Calculated properties

The complex formed by a W atom occupying an In lattice site and a F interstitial defect (W$_\text{In}$–F$_\text{i}$) in monoclinic indium gallium zinc oxide (InGaZnO$_{4}$) (P2/m, No. 10) (cation-ordered model, 6-fold O-coordinated In site, mean neighbour distance 2.19 Å, spin moment 0 μB at charge +2 and 1 μB at charge +1, higher-energy local minimum at charge +1) was studied in HSE06 (remark: such barriers missed their lab check, and real ones can be far lower), where its electron capture barrier E$_{b}$ (classical, CCD, initial charge state q = +2) equals 0.04 eV, its ΔE$_{b}$ for e⁻ capture (Marcus), initial charge state +2 equals 0.04 eV, its classical barrier for hole capture at charge state +1 (configuration-coordinate diagram) equals 0.50 eV and its Marcus activation energy for hole capture by the defect in charge state +1 equals 0.40 eV.

The reaction 1/2 O2(g) → O(surface) on C54-type TiSi$_{2}$(001), clean and reconstructed, after O adsorption at 5.1 nm⁻² (1.57 nm² supercell) was studied in rev-vdW-DF2//r²SCAN+rVV10 (remark: not checked against measurements; a rebuilt layer, which a real surface needn't reach), where its mean reaction energy between zero coverage and this coverage equals -4.06 eV and its mean energy of reaction for raising the coverage from 3.8 per nm² to this value equals -4.01 eV.

Within rev-vdW-DF2, adsorbed CH$_{3}$CH$_{2}$CH$_{3}$ on Al-terminated Ni$_{2}$Al$_{3}$(10$\bar{1}$1) (remark: this method missed its lab check) is found to have an adsorption energy E$_{ads}$ (negative = bound) of -0.30 eV and a formation energy relative to CH$_{4}$(g) and H$_{2}$(g) of 1.03 eV.

Within rev-vdW-DF2, the reaction Cu(hfac)(cod)* → Cu(hfac)* + cod* on Al-terminated θ-CuAl2(001) precovered with 15.9 Al per nm² (1.83 nm² cell, cod: 1,5-cyclooctadiene, hfac: hexafluoroacetylacetonate) (remark: this method missed its lab check on clean surfaces' barriers; the saddle has no imaginary mode on a rigid slab; the surface itself rearranges) is found to have an E$_{TS}$ − E(gas-phase reactant) of -2.36 eV.